First-principles data

the Co impurity in the coherent twin boundary (Σ3 [11̄0](111) symmetric tilt) of FCC Cu (substituting for Cu, 3.01 solute atoms per nm²) was studied in DFT-LDA (remark: the solute's site lies off the boundary plane), where its Co impurity moment equals 0.96 μB.

Co at the (101̄3)[12̄10] symmetric tilt grain boundary in hcp Ru (substituting for Ru, 1.5 solute atoms per nm²) was studied in DFT-LDA (remark: the functionals differ on the solute's moment), where its Co impurity moment equals 0.00 μB.